Calculated properties

Formula & Space group & Case & Theory & Result \\
\hline
triclinic C₁₄H₁₂F₁₂I₂N₂ & P1̄ & under 4 GPa pressure & DFT (r2SCAN) & calculated E_g^dir 4.062 eV \\
trigonal Hf₂SnSSe₅ & P3m1 & biaxially strained by -1% in the (0001) plane & r2SCAN0 & calculated E_g^dir 2.695 eV \\
CuIrSnSe4 & Imma & - & DFT-PBEsol & calculated E_g^dir 0.217 eV \\
trigonal MgS & P3m1 & - & GW (G₀W₀@PBE) & calculated E_g^dir 4.876 eV \\
monoclinic MgAgAlSe₃ & Cm & - & evGW0@r2SCAN & calculated E_g^dir 2.397 eV \\
C14H8S6 & P21/c & at 4 GPa & r2SCAN+D4 & calculated E_g^dir 1.217 eV \\
LiAuH2S2 & Pm & - & DFT (r2SCAN) & calculated E_g^dir 1.065 eV \\
tetragonal In₂CS & I4̄2d & ε = +4.5% along [110], all other strain components zero & GLLB-SC & calculated E_g^dir 0.942 eV \\
monoclinic AlNbO₄ & C2/m & shear strain of +3% between the [100] and [010] directions & LAK & calculated E_g^dir 4.440 eV \\
monoclinic C₆H₁₄O₅ & C2 & under 4.5 GPa pressure & DD-r2SCANH & calculated E_g^dir 10.03 eV \\
K2Sb2SSe3 & P1 & - & hybrid DFT (HSE06) & calculated E_g^dir 2.123 eV; reciprocal of the direction-averaged inverse hole effective mass 1.030 m₀ \\
HgGeO3 & R-3c & - & MN12-SX & calculated E_g^dir 1.511 eV; reciprocal of the direction-averaged inverse hole effective mass 2.114 m₀ \\